Q: What does r²SCAN on r²SCAN+rVV10 geometries give for a surface Zn atom (bonded to 3 O, and to Cl of the adsorbate; 1.8 Å below the adsorbate-free surface's top heavy atom) beside intact adsorbed SiH2Cl2 on bare a-InGaZnO4 (adsorbed at a surface density of 0.86 × 10¹⁴ per cm²) (remark: one small patch, and a learned potential made the glass; at best metastable, as a reacted form is lower)?
A: The Bader charge of Zn (ground state) is 1.26 e and the Bader charge of Zn (with the core hole, counting its charge) is 1.85 e.

Q: What does PBEsol on r²SCAN+rVV10 geometries give for a free-standing (111) film of 4 cation layers cut from rhombohedral (R3) HfO2 (indexed on a 5.1 × 5.1 × 5.1 Å cell, bare, faces named by its polarization as cut) (remark: not checked against measurements; the film left that phase as it relaxed, and what it became depends on the search)?
A: The excess energy per surface area (mean of both faces, relative to the crystal) is 1.002 J/m², the energy relative to the bulk monoclinic (P21/c) phase is 536.8 meV per cation and the vacuum level at the polarization's positive face minus that at its negative face is -1.64 eV.